Simulation summary

Na<sub>2</sub>CdSnS<sub>4</sub> (No. 82) by DFT (PBEsol) => lattice constant a 6.443 Å, lattice constant c 10.14 Å, density 3.197 g/cm³, mean distance to the nearest neighbour 2.509 Å, shortest distance between two atoms 2.403 Å
IrPd<sub>2</sub>Zn<sub>5</sub> (No. 139) by r2SCAN meta-GGA => lattice constant a 3.903 Å, lattice constant c 14.51 Å, density 11.00 g/cm³, mean distance to the nearest neighbour 2.629 Å, shortest distance between two atoms 2.612 Å
Sr6PtBi2 (P-62m) by r2SCAN meta-GGA => lattice constant a 8.889 Å, lattice constant c 4.807 Å
ScTe<sub>3</sub>, freestanding sheet by r2SCAN meta-GGA => lattice constant a 4.258 Å, height between the outermost atoms 8.722 Å